Relaxed structures from a DFT study of interstitial Be at the threading mixed (a+c) dislocation in GaN (P63mc)

They can include metastable forms and reference structures, such as a clean host or a free molecule. Learned potentials proposed many of the starting structures, and made any amorphous part.

The defect in the dipole's cell (BeGa336N336, charge +1, net moment 1 μB), relaxed in r2SCAN:
673
Lattice="19.2073 -19.3712 2.4399 18.9034 19.3712 -3.2153 0 0 10.3674" pbc="T T T"
N 21.721 9.214 -1.77
N 17.007 11.964 -1.817
N 23.354 11.995 -1.787
N 20.2 11.975 -1.735
N 15.659 14.795 -1.731
N 18.806 14.753 -1.622
N 21.958 14.761 -1.62
Ga 28.034 7.464 -1.526
Ga 13.715 10.112 -1.487
Ga 15.306 7.27 -1.353
Ga 26.452 10.172 -1.379
N 20.655 17.537 -1.41
N 17.496 17.559 -1.407
Ga 26.611 4.726 -1.151
Ga 24.91 7.432 -1.212
Ga 16.92 10.094 -1.235
Ga 23.307 10.162 -1.177
Ga 15.413 12.911 -1.238
Ga 24.95 12.922 -1.183
Ga 18.553 7.34 -1.127
Ga 21.757 7.39 -1.085
Ga 20.13 10.127 -1.13
Ga 18.616 12.887 -1.09
Ga 21.798 12.907 -1.073
Ga 23.495 4.661 -0.953
Ga 20.325 4.614 -0.917
Ga 17.258 15.682 -0.943
Ga 20.409 15.672 -0.91
Ga 28.605 2.085 -0.816
Ga 22.278 1.877 -0.653
Ga 25.425 1.95 -0.72
Ga 19.112 18.449 -0.689
Ga 35.336 0.959 -0.622
Ga 32.166 1.218 -0.628
Ga 19.125 1.826 -0.634
Ga 24.173 -0.867 -0.365
Ga 27.283 -0.734 -0.413
N 32.598 4.815 -0.411
N 7.079 4.649 -0.271
Ga 12.845 0.541 -0.128
Ga 34.165 3.765 -0.129
N 10.355 4.581 -0.097
Ga 9.881 0.847 0.036
Ga 6.734 0.919 0.047
N 8.861 7.403 -0.047
Ga 3.572 0.924 0.061
N 10.528 10.205 0.135
N 29.522 4.834 0.232
Ga 16.783 -3.797 0.302
Ga 5.443 3.702 0.27
Ga 8.653 3.67 0.341
N 12.121 7.322 0.25
N 13.728 4.403 0.426
N 27.967 7.489 0.414
N 31.852 -4.562 0.499
Ga 7.207 6.475 0.463
N 13.74 10.153 0.485
Ga 11.927 3.576 0.571
Ga 31.188 4.214 0.63
N 15.335 7.271 0.619
N 26.403 10.194 0.565
N 12.202 -4.768 0.716
Ga 30.377 -3.378 0.735
Ga 10.426 6.415 0.661
N 24.888 7.423 0.734
N 16.929 10.11 0.73
N 15.396 12.946 0.728
Ga 15.396 -6.586 0.819
N 26.585 4.695 0.792
N 18.568 7.326 0.836
N 20.123 10.133 0.826
N 23.282 10.171 0.773
N 24.9 12.954 0.766
N 10.646 -7.432 0.873
Ga 31.401 -6.42 0.913
N 17.122 4.501 0.931
Ga 29.591 6.642 0.862
N 21.758 7.377 0.869
Ga 12.086 9.197 0.911
N 18.591 12.912 0.869
N 21.762 12.932 0.88
N 33.554 -1.703 1.037
N 20.355 4.581 1.042
N 23.514 4.627 0.998
Ga 13.675 6.285 1.045
Ga 28.014 9.292 1.048
N 17.165 15.716 1.016
N 20.347 15.707 1.045
N 30.477 -1.413 1.123
N 28.717 2.008 1.148
N 7.557 -7.381 1.23
Ga 13.844 -4.057 1.175
N 25.505 1.88 1.238
Ga 15.293 9.155 1.233
Ga 13.727 12.017 1.173
Ga 12.278 -6.578 1.323
N 9.231 -4.661 1.262
N 35.348 1.006 1.336
N 32.144 1.209 1.331
N 16.001 1.642 1.346
N 19.158 1.782 1.324
N 22.326 1.838 1.304
Ga 26.495 6.542 1.297
Ga 24.881 9.256 1.336
N 19.049 18.49 1.265
Ga 33.364 -3.598 1.398
Ga 28.176 3.842 1.372
Ga 16.956 6.392 1.419
Ga 18.523 9.191 1.428
Ga 16.962 11.965 1.402
Ga 23.351 11.996 1.448
Ga 10.693 -9.232 1.485
N 6.175 -4.603 1.499
Ga 23.367 6.485 1.51
Ga 21.724 9.226 1.462
Ga 20.177 11.973 1.493
Ga 15.502 14.773 1.499
N 11.2 -1.98 1.559
N 21.067 -0.961 1.638
N 24.233 -0.917 1.589
N 27.41 -0.856 1.552
Ga 15.584 3.515 1.58
Ga 20.19 6.448 1.551
Ga 18.739 14.738 1.606
Ga 21.924 14.748 1.612
N 8.063 -1.843 1.686
N 14.755 -1.362 1.695
N 17.891 -1.054 1.709
Ga 18.799 3.652 1.739
Ga 25.124 3.741 1.659
Ga 9.169 -6.497 1.773
Ga 10.834 -3.817 1.844
N 4.909 -1.826 1.769
Ga 35.176 -0.878 1.771
N 12.827 0.575 1.802
Ga 21.986 3.701 1.754
N 34.111 3.806 1.805
Ga 17.442 17.528 1.816
Ga 20.616 17.515 1.818
N 23.025 -3.705 1.913
N 26.273 -3.679 1.936
Ga 32.074 -0.699 1.852
Ga 27.18 1.046 1.946
N 19.864 -3.747 1.999
N 3.596 0.948 2.016
N 6.759 0.948 2.001
N 9.896 0.89 1.987
Ga 23.963 0.958 2.013
N 23.066 -14.721 2.127
N 24.812 -6.457 2.143
Ga 7.777 -3.701 2.135
Ga 17.657 0.833 2.093
Ga 20.794 0.914 2.058
Ga 30.483 1.908 2.115
Ga 33.822 1.941 2.115
N 19.893 -14.725 2.191
N 21.617 -6.486 2.168
N 16.764 -3.88 2.239
Ga 14.648 0.581 2.244
N 5.468 3.727 2.228
N 21.625 -11.98 2.266
N 24.824 -11.964 2.255
N 20.088 -9.249 2.346
N 23.265 -9.222 2.252
N 26.486 -9.199 2.32
N 28.061 -6.418 2.301
Ga 4.654 -3.685 2.265
Ga 22.7 -1.834 2.35
Ga 25.867 -1.79 2.304
N 8.684 3.708 2.304
N 16.774 -14.669 2.379
N 18.468 -11.975 2.422
N 18.47 -6.538 2.355
N 29.637 -3.731 2.435
Ga 19.54 -1.882 2.419
Ga 28.992 -1.78 2.35
Ga 12.874 -1.394 2.401
Ga 9.708 -0.996 2.386
N 31.042 3.787 2.445
N 7.231 6.497 2.424
Ga 19.611 -18.453 2.536
Ga 16.381 -2.034 2.521
Ga 3.364 -0.918 2.503
Ga 6.53 -0.923 2.458
N 11.959 3.605 2.529
N 16.937 -9.254 2.603
Ga 24.664 -4.579 2.617
N 10.461 6.439 2.628
Ga 21.474 -15.683 2.728
N 15.343 -11.926 2.731
Ga 21.481 -4.621 2.663
Ga 11.561 1.706 2.719
Ga 2.047 1.848 2.742
Ga 8.385 1.825 2.732
Ga 5.215 1.857 2.72
Ga 18.335 -15.683 2.836
Ga 23.231 -7.366 2.825
N 15.338 -6.559 2.757
Ga 18.38 -4.683 2.839
Ga 27.935 -4.558 2.808
N 29.541 6.55 2.799
Ga 20.059 -12.921 2.936
Ga 23.22 -12.905 2.853
Ga 21.692 -10.152 2.929
Ga 24.869 -10.122 2.908
Ga 20.083 -7.41 2.933
Ga 26.434 -7.329 2.871
N 31.378 -6.363 2.857
Ga 32.687 4.664 2.855
N 12.115 9.204 2.884
N 13.788 -9.237 2.996
N 13.725 -3.776 2.993
Ga 7.098 4.621 2.951
N 13.731 6.301 3.023
N 27.97 9.252 2.988
Ga 18.549 -10.166 3.105
Ga 28.082 -10.111 3.054
Ga 10.357 4.537 3.115
N 13.719 12.073 3.145
Ga 16.936 -12.893 3.165
N 12.205 -11.888 3.183
Ga 16.966 -7.438 3.219
Ga 29.684 -7.291 3.193
N 26.445 6.495 3.24
Ga 8.848 7.387 3.17
N 15.312 9.171 3.203
N 12.215 -6.523 3.263
Ga 15.314 -4.72 3.315
N 33.157 -3.567 3.324
N 28.091 3.748 3.316
N 24.855 9.237 3.282
Ga 15.417 -10.133 3.431
N 10.636 -9.2 3.427
N 16.977 6.38 3.383
N 18.532 9.193 3.388
N 21.716 9.217 3.414
Ga 10.488 10.201 3.353
N 16.97 11.99 3.368
N 20.184 11.984 3.45
N 23.347 11.998 3.397
Ga 31.383 -4.473 3.491
N 15.53 3.523 3.522
Ga 29.661 4.781 3.502
N 20.179 6.428 3.507
N 23.334 6.456 3.46
Ga 12.077 7.3 3.46
N 15.491 14.833 3.462
Ga 13.847 -12.768 3.575
N 25.055 3.697 3.602
N 18.75 14.765 3.564
N 21.938 14.764 3.565
Ga 13.84 -7.439 3.657
N 9.107 -6.457 3.716
N 35.104 -0.833 3.724
N 18.758 3.623 3.696
N 21.935 3.661 3.707
Ga 13.755 4.419 3.658
Ga 28.032 7.465 3.661
Ga 13.683 10.156 3.688
N 10.736 -3.734 3.779
N 32.05 -0.614 3.784
Ga 15.297 7.285 3.828
Ga 26.45 10.173 3.805
N 20.638 17.538 3.773
N 17.457 17.567 3.773
Ga 12.266 -10.094 3.853
N 27.052 1.013 3.888
N 30.287 1.375 3.935
Ga 16.905 10.11 3.946
Ga 15.361 12.936 3.946
Ga 12.351 -4.721 3.963
N 17.605 0.79 4.042
N 20.732 0.864 4.011
N 23.881 0.907 3.966
Ga 26.604 4.727 4.035
Ga 24.908 7.433 3.972
Ga 23.304 10.163 4.007
Ga 24.946 12.922 4.002
Ga 10.71 -7.408 4.118
N 7.706 -3.651 4.081
N 33.825 2.058 4.064
Ga 17.075 4.554 4.143
Ga 18.548 7.347 4.056
Ga 21.754 7.392 4.098
Ga 20.123 10.132 4.053
Ga 18.594 12.895 4.094
Ga 21.789 12.909 4.111
N 4.591 -3.645 4.216
N 25.771 -1.841 4.25
Ga 33.458 -1.761 4.244
N 14.608 0.551 4.177
Ga 23.492 4.659 4.229
Ga 17.181 15.695 4.23
N 22.626 -1.89 4.301
N 28.891 -1.718 4.274
N 12.818 -1.322 4.336
N 9.646 -0.943 4.345
Ga 20.323 4.615 4.265
Ga 20.382 15.674 4.271
N 19.478 -1.94 4.373
N 6.467 -0.875 4.413
Ga 28.564 2.09 4.373
N 19.63 -18.422 4.493
Ga 7.58 -7.376 4.473
Ga 9.258 -4.684 4.507
N 16.374 -2.116 4.47
N 3.304 -0.877 4.457
Ga 19.122 1.826 4.548
Ga 22.275 1.874 4.529
Ga 25.42 1.939 4.452
Ga 19.093 18.45 4.493
N 21.412 -4.669 4.613
N 24.594 -4.625 4.572
Ga 30.281 -0.51 4.612
Ga 35.338 0.956 4.564
Ga 32.215 1.204 4.578
Ga 15.975 1.717 4.569
N 21.488 -15.66 4.681
Ga 6.163 -4.616 4.736
Ga 27.259 -0.754 4.744
N 11.497 1.791 4.677
N 1.995 1.888 4.695
N 5.169 1.898 4.674
N 8.345 1.875 4.689
N 18.33 -15.655 4.786
N 23.226 -12.889 4.808
N 23.204 -7.389 4.781
N 26.429 -7.35 4.841
N 18.294 -4.747 4.784
N 27.855 -4.56 4.77
Ga 11.146 -2.067 4.793
Ga 24.168 -0.878 4.817
N 32.55 4.758 4.782
N 20.046 -12.908 4.885
N 21.674 -10.154 4.88
N 24.873 -10.122 4.866
N 20.032 -7.437 4.881
Ga 8.03 -1.876 4.913
Ga 14.724 -1.282 4.932
Ga 17.862 -0.994 4.931
Ga 21.025 -0.922 4.864
N 7.079 4.651 4.913
N 28.109 -10.102 5.023
Ga 4.876 -1.847 4.999
N 16.892 -12.888 5.107
N 18.506 -10.175 5.05
Ga 22.971 -3.676 5.133
Ga 26.138 -3.616 5.133
Ga 12.844 0.542 5.056
Ga 34.157 3.758 5.061
N 10.355 4.584 5.087
N 8.864 7.411 5.139
N 16.891 -7.479 5.162
N 29.718 -7.281 5.171
Ga 19.837 -3.711 5.231
Ga 9.88 0.848 5.219
Ga 3.571 0.924 5.245
Ga 6.734 0.919 5.231
Ga 18.09 -17.517 5.25
N 15.191 -4.816 5.253
N 10.534 10.237 5.328
Ga 19.944 -14.761 5.425
Ga 23.101 -14.749 5.357
N 15.35 -10.173 5.373
Ga 21.607 -6.464 5.401
Ga 24.783 -6.429 5.371
N 31.263 -4.365 5.441
N 29.548 4.809 5.432
N 12.12 7.33 5.435
N 13.751 -12.87 5.515
Ga 21.652 -11.993 5.498
Ga 24.832 -11.976 5.481
Ga 23.265 -9.216 5.48
Ga 26.462 -9.194 5.542
Ga 28.001 -6.413 5.524
Ga 16.779 -3.799 5.486
Ga 29.401 -3.561 5.452
Ga 5.443 3.702 5.454
Ga 8.653 3.671 5.525
Ga 16.838 -14.736 5.614
Ga 20.109 -9.245 5.583
N 13.762 -7.482 5.597
Ga 18.485 -6.514 5.596
N 13.726 4.406 5.609
Ga 7.209 6.479 5.647
N 27.976 7.48 5.599
Ga 18.513 -12 5.66
N 13.737 10.165 5.658
N 26.407 10.191 5.748
N 12.202 -10.138 5.792
Ga 16.978 -9.273 5.846
Ga 11.926 3.578 5.755
Ga 10.426 6.419 5.845
N 15.332 7.276 5.8
N 12.201 -4.768 5.9
Ga 31.175 4.076 5.884
N 24.887 7.427 5.917
N 16.929 10.113 5.911
N 15.408 12.956 5.914
N 24.902 12.953 5.949
Ga 15.394 -11.983 5.979
Ga 15.393 -6.587 6.003
Ga 31.281 -6.267 6.014
N 26.581 4.705 5.975
Ga 29.602 6.622 6.048
N 18.565 7.328 6.018
N 20.122 10.135 6.009
N 23.282 10.172 5.956
N 10.644 -7.433 6.056
N 17.118 4.503 6.113
N 21.754 7.381 6.051
Ga 12.086 9.206 6.096
N 18.595 12.914 6.053
N 21.764 12.932 6.064
Ga 13.843 -9.268 6.24
N 33.467 -1.678 6.204
N 20.348 4.584 6.224
N 23.5 4.64 6.178
Ga 13.674 6.287 6.228
Ga 28.018 9.286 6.231
N 17.192 15.728 6.186
N 20.355 15.709 6.225
N 28.626 2.027 6.313
Ga 13.747 12.013 6.342
Ga 12.272 -11.927 6.426
N 7.554 -7.381 6.415
N 9.228 -4.661 6.446
Ga 13.842 -4.057 6.36
N 25.442 1.919 6.408
Ga 15.295 9.156 6.413
N 19.06 18.494 6.446
Ga 12.276 -6.579 6.507
Ga 33.119 -3.554 6.514
N 30.281 -0.485 6.521
N 35.347 1.018 6.525
N 32.234 1.329 6.503
N 15.996 1.644 6.529
N 19.147 1.784 6.506
N 22.301 1.846 6.485
Ga 26.496 6.548 6.481
Ga 24.881 9.258 6.519
Ga 28.175 3.854 6.566
Ga 16.954 6.393 6.601
Ga 18.524 9.191 6.611
Ga 21.723 9.228 6.645
Ga 16.971 11.962 6.586
Ga 23.353 11.996 6.631
Ga 10.693 -9.233 6.67
N 6.168 -4.602 6.683
N 11.197 -1.98 6.743
N 27.197 -0.732 6.662
Ga 20.188 6.451 6.734
Ga 23.363 6.493 6.694
Ga 20.18 11.973 6.677
Ga 15.557 14.781 6.67
N 21.04 -0.957 6.82
N 24.173 -0.902 6.77
Ga 15.581 3.516 6.764
Ga 25.106 3.766 6.841
Ga 18.755 14.74 6.786
Ga 21.93 14.749 6.795
N 8.06 -1.843 6.869
N 14.749 -1.364 6.878
N 17.878 -1.054 6.892
Ga 35.14 -0.868 6.95
Ga 18.794 3.654 6.922
Ga 21.977 3.708 6.938
Ga 9.167 -6.498 6.957
Ga 10.831 -3.818 7.028
N 4.902 -1.826 6.953
Ga 32.091 -0.602 7.041
N 12.824 0.575 6.985
N 34.133 3.849 6.995
Ga 17.46 17.532 7.001
Ga 20.623 17.516 7.001
N 22.963 -3.703 7.09
N 26.069 -3.639 7.077
Ga 27.081 1.118 7.135
N 18.038 -17.468 7.204
N 19.84 -3.748 7.182
N 3.595 0.948 7.2
N 6.757 0.948 7.185
N 9.894 0.89 7.171
Ga 20.778 0.917 7.242
Ga 23.928 0.971 7.195
Ga 30.351 1.488 7.177
N 23.064 -14.723 7.311
N 24.8 -6.453 7.334
Ga 7.773 -3.701 7.319
N 29.105 -3.393 7.329
Ga 28.854 -1.45 7.28
Ga 17.65 0.833 7.277
Ga 33.843 1.997 7.323
N 19.889 -14.727 7.375
N 21.622 -11.983 7.449
N 24.823 -11.966 7.44
N 23.261 -9.227 7.435
N 21.607 -6.49 7.354
N 16.754 -3.882 7.423
Ga 4.644 -3.685 7.448
Ga 14.645 0.58 7.428
N 5.469 3.729 7.412
N 20.083 -9.254 7.53
N 26.479 -9.201 7.507
N 18.463 -6.543 7.54
N 28.034 -6.431 7.485
Ga 22.662 -1.831 7.533
Ga 25.793 -1.755 7.503
N 8.684 3.709 7.488
N 16.762 -14.677 7.558
N 18.462 -11.98 7.605
Ga 19.523 -1.882 7.604
Ga 12.87 -1.394 7.584
Ga 9.705 -0.996 7.57
Ga 6.525 -0.923 7.641
N 7.234 6.502 7.607
Ga 19.611 -18.455 7.721
Ga 16.373 -2.036 7.705
Ga 3.356 -0.918 7.686
N 11.958 3.605 7.712
N 31.055 3.755 7.702
N 16.929 -9.264 7.788
Ga 24.564 -4.578 7.82
Ga 27.643 -4.571 7.79
N 10.461 6.44 7.811
Ga 21.472 -15.684 7.912
N 15.325 -11.948 7.919
N 15.335 -6.563 7.941
Ga 21.445 -4.624 7.85
Ga 11.559 1.706 7.903
Ga 2.046 1.849 7.926
Ga 8.384 1.826 7.916
Ga 5.214 1.858 7.903
Ga 18.33 -15.684 8.02
Ga 23.218 -12.906 8.038
Ga 23.222 -7.373 8.01
N 31.392 -6.263 8.02
Ga 18.366 -4.687 8.025
Ga 32.672 4.687 8.025
N 29.542 6.554 7.983
Ga 20.056 -12.923 8.12
Ga 21.689 -10.155 8.113
Ga 24.866 -10.126 8.096
Ga 20.076 -7.416 8.118
Ga 26.418 -7.341 8.083
Ga 7.099 4.625 8.134
N 12.122 9.204 8.069
Ga 28.087 -10.098 8.238
N 13.784 -9.242 8.18
N 13.722 -3.778 8.178
N 13.732 6.298 8.207
N 27.971 9.253 8.171
Ga 16.93 -12.899 8.348
Ga 18.544 -10.171 8.289
Ga 10.357 4.538 8.299
N 13.803 11.991 8.312
N 12.201 -11.895 8.364
Ga 16.961 -7.445 8.403
Ga 29.701 -7.243 8.382
N 12.214 -6.525 8.446
N 26.447 6.495 8.424
Ga 8.85 7.395 8.353
N 15.335 9.143 8.384
Ga 15.309 -4.724 8.501
N 33.209 -3.542 8.48
N 28.092 3.746 8.507
N 24.857 9.237 8.465
Ga 10.494 10.214 8.53
Ga 15.408 -10.148 8.615
N 10.638 -9.204 8.611
N 16.985 6.37 8.567
N 23.336 6.457 8.644
Ga 12.077 7.298 8.643
N 18.544 9.182 8.571
N 15.531 3.521 8.707
Ga 29.677 4.764 8.655
N 20.183 6.425 8.691
Ga 13.823 -12.81 8.755
Ga 13.837 -7.444 8.841
N 25.055 3.706 8.788
Ga 13.756 4.416 8.842
N 9.108 -6.458 8.9
Ga 31.627 -4.533 8.928
N 35.128 -0.827 8.901
N 18.761 3.62 8.881
N 21.937 3.663 8.891
Ga 12.266 -10.103 9.037
N 10.736 -3.734 8.962
Be 28.969 -3.189 9.029
N 32.106 -0.613 8.963
Ga 12.349 -4.724 9.146
N 27.054 1.046 9.099
N 30.284 1.304 9.123
N 28.803 -1.55 9.189
N 17.607 0.791 9.227
N 20.735 0.867 9.196
N 23.885 0.919 9.153
Ga 10.711 -7.411 9.301
N 7.708 -3.652 9.264
N 33.811 2.065 9.28
Ga 17.079 4.549 9.328
N 4.595 -3.645 9.398
Ga 33.502 -1.747 9.448
N 14.609 0.551 9.36
N 22.631 -1.882 9.488
N 25.781 -1.806 9.461
N 12.819 -1.323 9.52
N 9.647 -0.944 9.529
N 19.482 -1.937 9.558
N 3.308 -0.876 9.639
N 6.469 -0.876 9.597
N 19.629 -18.422 9.676
Ga 7.582 -7.379 9.656
Ga 9.259 -4.686 9.69
N 16.376 -2.115 9.655
Ga 30.313 -0.625 9.723
N 21.424 -4.661 9.802
N 24.62 -4.596 9.78
N 27.904 -4.399 9.762
Ga 15.976 1.716 9.753
N 21.491 -15.658 9.865
Ga 6.166 -4.617 9.919
N 11.498 1.79 9.861
N 1.996 1.889 9.879
N 5.169 1.898 9.858
N 8.345 1.874 9.872
N 18.335 -15.649 9.969
N 23.233 -12.883 9.992
N 23.221 -7.378 9.964
N 26.482 -7.29 10.043
N 18.3 -4.743 9.969
Ga 11.147 -2.068 9.977
Ga 21.029 -0.919 10.05
N 20.051 -12.904 10.069
N 21.682 -10.148 10.064
N 24.89 -10.101 10.054
N 20.04 -7.432 10.065
Ga 8.031 -1.876 10.096
Ga 14.725 -1.282 10.117
Ga 17.865 -0.993 10.115
N 18.513 -10.168 10.233
N 28.119 -10.089 10.204
Ga 4.879 -1.848 10.182
N 16.903 -12.872 10.29
N 16.896 -7.474 10.346
Ga 22.985 -3.666 10.326
Ga 26.209 -3.597 10.325
Ga 18.092 -17.513 10.433
N 29.768 -7.234 10.358
N 15.195 -4.814 10.438
Ga 19.844 -3.708 10.417
Ga 23.105 -14.745 10.54
Ga 19.949 -14.758 10.608
N 15.355 -10.163 10.555
Ga 21.617 -6.459 10.584
Ga 24.802 -6.411 10.554
N 13.758 -12.846 10.693
Ga 21.657 -11.988 10.682
Ga 24.84 -11.963 10.665
Ga 23.274 -9.207 10.665
Ga 26.486 -9.158 10.728
Ga 28.069 -6.258 10.683
Ga 16.853 -14.715 10.802
Ga 18.522 -11.991 10.844
Ga 20.116 -9.24 10.767
N 13.764 -7.479 10.78
Ga 18.49 -6.51 10.779
N 12.204 -10.134 10.977
Ga 16.983 -9.268 11.028
Ga 15.4 -11.973 11.156
Ga 13.845 -9.266 11.423
Ga 12.273 -11.925 11.607
N 18.038 -17.465 12.388
